First-principles data

Within r2SCAN+SOC, holes in wurtzite boron arsenide is found to have a Seebeck coefficient at 900 K (doping 1e+18 per cm³) of 551 μV/K, a Seebeck coefficient at 900 K (doping 1e+19 per cm³) of 358 μV/K and a Seebeck coefficient at 900 K (doping 1e+20 per cm³) of 184 μV/K.